DFT results

According to LAK on r2SCAN geometries, an O atom (bonded to 1 In, 1 Ga and 2 Zn; 3.57 Å from the defect) at an O vacancy (charge 0; the missing O was bonded to 1 In, 1 Ga and 2 Zn; nearest metals Zn at 1.4 Å, Zn at 1.7 Å, In at 2.3 Å, Ga at 2.7 Å and Ga at 3.1 Å) in InGaZnO4 (amorphous, quench rate = 3 K/ps) (remark: such values missed their lab check; a learned potential made the glass; includes a lasting rearrangement of the glass) has a quadrupole coupling C_Q of ¹⁷O of -3.86 MHz.